{"formula": "BaRh3Ge2", "sg": "P6/mmm", "case": "La substituting for Ba, 1 in 6", "xc": "optB86b-vdW", "remark": "doubtful: it includes the strain energy of another functional's geometry", "substitution energy [eV]": -0.96}
{"formula": "tetragonal Ga2Mg", "sg": "I4/mmm, tetragonal", "xc": "DFT-HSE06", "average DOS within approximately ±0.2 eV of the Fermi level [states/eV per atom]": 0.338, "⟨vF⟩ [10⁵ m/s]": 12.69}
{"formula": "hexagonal AsBeLi", "sg": "P63mc, hexagonal", "case": "(11-20) facet, film 9.6 angstroms in thickness", "xc": "HISS", "ionization energy [eV]": 4.52}
{"formula": "tetragonal As4BeCdPbSn", "sg": "I-4, tetragonal", "xc": "MACE-MPA-0 (machine-learned potential)", "E_form [eV atom⁻¹]": -0.06}